Compound, Case, Method, Remark, Minimum incident Xe ion energy to transfer the threshold displacement energy (any surviving defect) [eV], Threshold electron energy for any lasting knock-on damage [keV]
aluminium oxide, "recoiling O atom, corundum structure, bonded to 4 Al, 190-atom cell at 0 K, kicked along [-0.57 1 -0.43 -0.25], 48° from pointing at a bonded neighbour, on a line that passes 1.1 Å from the O atom 4.5 Å ahead", r²SCAN molecular dynamics, this method missed its lab check in oxides; from the kinematics of one head-on collision with a free atom, 80.3, 191
SiO2, "recoiling O atom, α-quartz structure, bonded to 2 Si, 180-atom cell at 0 K, kicked about 3° off [000-1], 45° from pointing at a bonded neighbour, on a line that passes 1.2 Å from the Si atom 1.1 Å ahead", r²SCAN molecular dynamics, this method missed its lab check in oxides; from the kinematics of one head-on collision with a free atom, 50.9, 128
trisilicon tetranitride, "recoiling N atom, β-Si3N4 structure, on a threefold axis, bonded to 3 Si, 182-atom cell at 0 K, kicked about 3° off [0001], 87° from pointing at a bonded neighbour, on a line that passes 0.1 Å from the N atom 2.9 Å ahead", r²SCAN molecular dynamics, not checked against measurements; from the kinematics of one head-on collision with a free atom, 47.1, 95.7